Computed values

Within MACE-MPA-0 (machine-learned potential), the barium manganese tin oxide Ba₂MnSnO₆ (#164) (+1% uniaxial strain along [0001]) is found to have a strain energy of 0.921 meV per atom and a uniaxial tensile stress (negative in compression) of 1.855 GPa.

Hf4AuAgAl6 (C2/m) (+2% biaxial strain in the (001) plane, other dimensions held) was studied in MACE-MPA-0 (machine-learned potential), where its strain energy equals 14.11 meV per atom and its mean in-plane stress (negative in compression) equals 6.022 GPa.

wurtzite InN (P63mc) (+1.5% biaxial strain in the (0001) plane, other dimensions held) was studied in GFN1-xTB (tight binding), where its strain energy equals 4.135 meV per atom and its mean in-plane stress (negative in compression) equals 2.469 GPa.

Within GGA-PBEsol, SnGe₂Si₃N₈ (#6) (-3% uniaxial strain along [100], other dimensions held) is found to have a strain energy of 9.076 meV per atom and a uniaxial tensile stress (negative in compression) of -7.644 GPa.

Within LDA, Ge3Si3N8 (R3) (+0.75% biaxial strain in the (0001) plane) is found to have a strain energy of 1.809 meV per atom and a mean in-plane stress (negative in compression) of 3.890 GPa.

red copper oxide (#224) (+2.4% biaxial strain in the (111) plane) was studied in revPBE+D3, where its strain energy equals -1.412 meV per atom and its mean in-plane stress (negative in compression) equals -0.758 GPa.

Within PET-OMat-S (machine-learned potential), V₅B₂Si (#140) (-1% biaxial strain in the (001) plane) is found to have a strain energy of 3.508 meV per atom and a mean in-plane stress (negative in compression) of -5.095 GPa.

the barium calcium titanium oxide BaCaTi₂O₆ (#25) (+4.5% uniaxial strain along [010], other dimensions held) was studied in GGA-PBE, where its strain energy equals 17.33 meV per atom and its uniaxial tensile stress (negative in compression) equals 9.283 GPa.

Ge₃SiO₈ (#5) (+2% biaxial strain in the (001) plane) was studied in PET-MAD-S 1.6 (machine-learned potential), where its strain energy equals 1.769 meV per atom and its mean in-plane stress (negative in compression) equals 0.968 GPa.

ZrSiC2 (P63mc) (+3% biaxial strain in the (0001) plane, other dimensions held) was studied in GGA-PBEsol, where its strain energy equals 25.65 meV per atom and its mean in-plane stress (negative in compression) equals 9.861 GPa.

Within PET-OMat-S (machine-learned potential), the Co-Pd-Au-Cu compound CoPd₂Au₂Cu (#6) (+1% biaxial strain in the (001) plane) is found to have a strain energy of 2.054 meV per atom and a mean in-plane stress (negative in compression) of 2.107 GPa.

A 2D sheet of Ga₂TeSe (+3% biaxial strain in its plane) was studied in revPBE, where its strain energy equals 14.06 meV per atom and its average in-plane stress (tensile positive) equals 1.838 N/m.